Calculated properties

Compound; Space group; Method; Result
Ti4WC4N; R-3m; DFT-r2SCAN; "first-neighbor distance r(Ti–C) 2.14 Å; first-neighbor distance r(Ti–N) 2.16 Å; first-neighbor distance r(W–C) 2.16 Å"
KInS2; C2/c; r2SCAN+rVV10; elastic constant C46 0.9 GPa
FeRuBr6; Cm; r2SCAN+U+rVV10; atomic volume 27.5 Å³ per atom
Gd2Ni2O5; P4/mmm; r2SCAN+U; "effective mass of conduction electrons within the a–b plane 0.94 m_0; me* along c 0.81 m_0"